Computed values

1. monoclinic WSi3C4(010) surface (Cm, #8), 4.6-Å-thick slab: DFT (PBEsol) work function φ 4.9 eV
2. FePd6Zn5 (C2/m), (100) surface, 13.0 Å film: optB88-vdW (remark: doubtful: it includes the strain energy of another functional's geometry) surface energy σ 1.5 J m-2
3. tetragonal InIr2Zr(100) surface (I4/mmm, #139), 6.4-Å-thick slab: HSE06 hybrid DFT computed electronic band gap 0.0 eV
4. orthorhombic Cr3Mn5W4Ge2Si2 (Fmm2, #42): MACE-MPA-0 (machine-learned potential) VRH shear modulus G 79.86 GPa, aggregate Young's modulus Y (VRH) 207.9 GPa, frequency of the highest optical mode at Γ in the computed cell 265.0 1/cm, ΔH_mix relative to W2Mn4GeSi (P4/mmm) and W2Cr4GeSi (P4/mmm) 1.943 meV/atom, ν (Hill average) 0.302, isotropic aggregate VP 5.032 km s⁻¹
5. Cd4Hg3S6Se (R3m), neutral S vacancy (site 6 of 6), 42-atom cell: BLYP total magnetization of the cell 0.003 Bohr magnetons, maximum atom-resolved spin moment 0.001 Bohr magnetons
6. tetragonal AlPdMg5 (P4/mmm, #123), neutral Pd on the Al site, 56-atom host supercell, chemical potentials taken from the elemental phases: r2SCAN meta-GGA (remark: doubtful) formation enthalpy -1.3 eV
7. Cd2ZnSSe2 (Cmc21), Cu substituting for Zn, 1 in 6: HSE06 hybrid DFT computed largest eigenvalue gap in the neighborhood of the Fermi level 1.086 eV, computed ε(lowest unoccupied) − ε(highest occupied) 0.564 eV, total magnetization of the cell 1 Bohr magnetons, maximum atom-resolved spin moment 0.457 Bohr magnetons
8. tetragonal ZnNiCu2Te4 (I-42m, #121), Ag on the Cu site, 1-in-8 replacement: DFT (PBEsol) substitution energy E_sub 0.2 eV
9. NdB3O6 (C2/c): DFT (PBEsol) minimum interatomic distance 1.333 angstrom
10. BaPdSi3 (I4mm), (100) surface, 8.7 Å film: DFT-LDA work function φ 3.8 eV
11. rhombohedral GaZnIrSr (R3m, #160): DFT (PBEsol) near-Fermi-level density of states (DOS, window half-width ≈ 0.4 eV) 0.490 states/eV per atom
12. Sn2La2O7 pyrochlore, Ti on the La site, 1-in-8 replacement: HSE06 hybrid DFT (remark: doubtful: it includes the strain energy of another functional's geometry) substitution energy E_sub 2.2 eV
13. Ba2LaHfO6 (C2/m), neutral Hf-on-Ba antisite, 30-atom cell: r2SCAN meta-GGA near-Fermi-level density of states (DOS, window half-width ≈ 0.4 eV) 0.635 states/eV per atom
14. orthorhombic Co2ZrHf3(110) surface (Pmc2_1, #26), 7.6-Å-thick slab: PET-OMat-S (machine-learned potential) surface energy σ 1.8 J m-2
15. tetragonal Bi2CoLa4(100) surface (I4/mmm, #139), 9.9-Å-thick slab: DFT (PBEsol) near-Fermi-level density of states (DOS, window half-width ≈ 0.2 eV) 1.004 states/eV per atom
16. cubic AlIrFeNb (F-43m, #216): PBEsol+DMFT maximum dynamically screened moment of a d shell in the paramagnetic state 1.226 Bohr magnetons, largest instantaneous d-electron local moment 1.982 Bohr magnetons, ratio of the quasiparticle effective mass to the band mass 3.050
17. cubic TaCoSr2O6 (Fm-3m, #225), K on the Sr site, 1-in-8 replacement: AM05+U (remark: doubtful: the cells may be in different spin or electronic states, so their differences needn't come from the stated change) total magnetization of the cell 17 Bohr magnetons, maximum atom-resolved spin moment 3.152 Bohr magnetons
18. tetragonal Pt2ThB2C(100) surface (I4/mmm, #139), 5.7-Å-thick slab: r²SCAN+SOC work function φ 4.3 eV
19. CaSn2Br6 (C2/m), sheet, 1 layer: DFT-LDA directionally averaged hole effective mass (harmonic mean) 2.035 m0
20. orthorhombic FeMn5 (Cmmm, #65): DFT (PBEsol) (remark: doubtful) heat of formation 0.0 eV per atom
21. hexagonal InYO3 (P6_3cm, #185), C on the O site (site 3 of 4), 1-in-18 replacement: rMS-RPBEl (remark: doubtful: it includes the strain energy of another functional's geometry) substitution energy E_sub 8.0 eV
22. tetragonal Zn2Ni5As(100) surface (I4/mmm, #139), 9.0-Å-thick slab: HSE06 hybrid DFT near-Fermi-level density of states (DOS, window half-width ≈ 0.2 eV) 0.414 states/eV per atom
23. M'-TaLuO4 (P2/c, #13): DFT-LDA computed electronic band gap 4.0 eV
24. InRh2Ba, film, in (10-10) orientation,, film thickness ~12 Å, plane indexed on the ordered lattice, Co replacing the outermost Rh atoms: r2SCAN meta-GGA (remark: doubtful) work function φ 3.0 eV